DFT results

At the optB86b-vdW level, rock-salt AgBr shows a magnetic moment of 0.00 μB/atom.

According to r2SCAN+rVV10, In2ZrS4Br2 [C2/m] has a magnetic moment of 0.00 μB/atom.

According to DFT-r2SCAN, ScSbO4 [No. 65] has a magnetic moment of 0.00 μB/atom.

At the DFT-r2SCAN level, Sr7Au3 [P63mc] shows a magnetic moment of 0.00 μB/atom.

According to DFT-r2SCAN, Th3AlSi3H2 [No. 189] has a magnetic moment of 0.00 μB/atom.

According to DFT (LDA), Ba5Ga [No. 123] has a magnetic moment of 0.00 μB/atom.

At the DFT-r2SCAN level, CaCCl [No. 12] shows a magnetic moment of 0.00 μB/atom.

According to DFT-r2SCAN, ScIr2Zn [No. 225] has a magnetic moment of 0.00 μB/atom.